First-principles data

| Compound | Symmetry | Case | Method | Result |
|---|---|---|---|---|
| S2 Sn1 | No. 227 | under 1 GPa | GLLB-SC | electron effective mass 0.44 m_e |
| Mn2 Sn1 | No. 189 | collinear AFM, moments changing sign from one (0001) plane to the next | MGGAC | density of states within about 0.2 eV of the Fermi level 0.533 states/eV per atom; spin polarisation near the Fermi level 10.82 %; largest spin moment on one atom 3.799 μB |
| In1 Ni1 Pd1 Si1 Sr1 | No. 28 | - | r2SCAN | theoretical band gap 0.00 eV |
| Ag2 Ge1 S4 Sr1 | No. 31 | - | PBEsol | theoretical smallest direct gap 1.464 eV |